Simulation summary

crystal & symmetry & system & theory & remark & result \\
\hline
In3GaP3Sb & R3m & - & PBE0 & - & theoretical band gap 1.37 eV \\
trigonal InRaO$_6$I & P312 & - & B3LYP & - & volume 17.3 Å³ per atom \\
monoclinic AlCdSiN$_3$ & P2$_1$ & ε$_{biax}$ = +3% in the (100) plane & HSE & - & volume 11.8 Å³ per atom \\
hexagonal SnMo$_2$N & P6$_3$/mmc & - & GGA-PBEsol & - & volume 14.5 Å³ per atom \\
Sc2IrCu & Fm-3m & +1.6% biaxial strain in the (110) plane & GGA-PBEsol & - & lowest optical phonon at the zone centre (negative if imaginary) 91.17 cm⁻¹ \\
Ca2Mg3CdSb4 & Cm & - & GGA-PBEsol & doubtful & static permittivity 18.7 \\
tetragonal NbLaO$_4$ & I4$_1$/a & - & r²SCAN & doubtful & mean lattice thermal conductivity at 300 K 3.253 W/(m K); lattice thermal conductivity across the c axis at 300 K 3.444 W/(m K); lattice thermal conductivity along the c axis at 300 K 2.870 W/(m K); mean lattice thermal conductivity at 300 K with a single isotope of each element 3.254 W/(m K) \\
orthorhombic TaW$_2$Si$_6$ & Fmmm & - & GGA-PBEsol & - & density of states within about 0.2 eV of the Fermi level 0.262 states/eV per atom; shear modulus (Hill average) 173.6 GPa; Young's modulus (Hill average) 411.5 GPa; Poisson's ratio (Hill average) 0.185; longitudinal speed of sound in a polycrystal 6.818 km/s; transverse speed of sound in a polycrystal 4.237 km/s \\
orthorhombic Zn$_2$CdCaS$_4$ & Amm2 & uniaxial [100] strain of -1.5% & r²SCAN & without LO-TO splitting & top optical phonon 327 cm⁻¹ \\
cubic GaCdCaSr & F$\bar{4}$3m & - & HSE & - & volume 29.1 Å³ per atom \\
orthorhombic Ga$_3$InNP$_2$As & Pmm2 & ε$_{biax}$ = -1.5% in the (001) plane & GW (G₀W₀@r²SCAN) & - & theoretical smallest direct gap 0.633 eV \\
Ga2Al2P3Sb & P3m1 & - & r²SCAN & - & lowest optical phonon at the zone centre (negative if imaginary) 49.68 cm⁻¹ \\